| crystal | space group | system | method | remark | result |
|---|---|---|---|---|---|
| MgFeTeO₆ | #149 | - | r²SCAN+U | - | √⟨u_c²⟩ of O at 298 K 0.079 Å; 298 K rms displacement ⟨u_⊥c²⟩^(1/2) of oxygen atoms 0.076 Å |
| ScInIrO₆ | #163 | - | r²SCAN + spin-orbit coupling | - | Ir orbital magnetic moment (spin quantization axis along [0.19 0 1]) -0.021 μB; O orbital magnetic moment (spin quantization axis along [0.19 0 1]) 0.009 μB; orbital moment μ_L of Ir with magnetisation parallel to [120] -0.020 μB; orbital moment μ_L of O with magnetisation parallel to [120] 0.011 μB |
| Ba8IrAg2 | C2/m | 193Ir Mössbauer spectrum | r²SCAN+rVV10 | - | Ir quadrupole splitting -0.76 mm/s; principal EFG component V_zz at the Ir site -4.65 ×10²¹ V/m²; quadrupole asymmetry parameter for iridium 0.61 |
| 2H-AgGaO2 | P63/mmc | - | r²SCAN + spin-orbit coupling | The undoped crystal's own electrons and holes change the coefficient by 10 μV/K or more up to 10¹⁸ per cm³ at 900 K, and the second set's often at heavier doping and lower temperature too. Those values hang on the gap, and on giving electrons and holes the same relaxation time. r2SCAN usually makes a gap too narrow. HSE06 gives these bands a gap of 2.05 eV | undoped electrical conductivity over relaxation time along the a axis at 600 K 0.00021 ×10¹⁸ per Ω m s; intrinsic σ/τ along c at 600 K 0.00037 ×10¹⁸ per Ω m s |
| Cu₃TaS₄(100) [P4̄3m]/ZnAl₂Se₄(001) [I4̄] interface | - | - | r²SCAN+rVV10 | - | work of separation per unit area 0.68 J/m2; interface dipole potential step ΔV -0.95 eV |
| Cs₂AuVS₄ | #70 | Au-197 Moessbauer spectrometry | r²SCAN+rVV10 | - | Au quadrupole splitting -1.46 mm/s; principal EFG component V_zz at the Au site -13.8 ×10²¹ V/m²; quadrupole asymmetry parameter for gold 0.08 |
| Nb₁₂PtSn₃ | #47 | - | r2SCAN meta-GGA | - | principal EFG component V_zz at the Pt site -3.67 ×10²¹ V/m²; quadrupole asymmetry parameter for platinum 0.69 |
| NiPd2 | C2/m | - | r²SCAN + spin-orbit coupling | - | Ni orbital magnetic moment (spin quantization axis along [0.34 0 1]) 0.068 μB |